First-principles data

Q: What does r²SCAN give for LaAg2IrO6 [P21/c]?
A: The average Bader charge of Ag is 0.78 e, the average Bader charge of La is 2.17 e, the average Bader charge of Ir is 2.36 e and the average Bader charge of O is -1.02 e.

Q: What does r²SCAN give for MgAg6Al3 [P21/m]?
A: The average Bader charge of Mg is 1.57 e, the average Bader charge of Ag is -0.80 e and the average Bader charge of Al is 1.08 e.

Task: estimate the r²SCAN result for Ca2PdIn6 [P-3m1, No. 164].
Answer: average Bader charge of Ca 1.36 e, average Bader charge of Pd -0.90 e and average Bader charge of In -0.30 e

Task: estimate the r2SCAN+rVV10 result for BaSn2S3 [Pm].
Answer: average Bader charge of Ba 1.44 e, average Bader charge of Sn 0.97 e and average Bader charge of S -1.13 e